Calculated properties

rearranged OH-terminated amorphous Al2O3 with 5.4 OH/nm² replaced by F, 1.11 nm² slab cell; r²SCAN+rVV10 (remark: a rebuilt layer, which a real surface needn't reach; from a provisional projection; one patch of a glass that a learned potential made); mean F-Al ICOHP (added F bonded to 1 Al): -7.16 eV; mean F-Al bond order ICOBI (added F bonded to 1 Al): 0.57
AlN(10-10), with one OH on each top Al and one H on each top N, after replacing 6.5 OH per nm² by F, 0.93 nm² slab cell; r²SCAN+rVV10 (remark: from a provisional projection; the starting surface has a lower form); mean F-Al ICOHP (added F bonded to 1 Al): -7.71 eV; mean F-Al bond order ICOBI (added F bonded to 1 Al): 0.62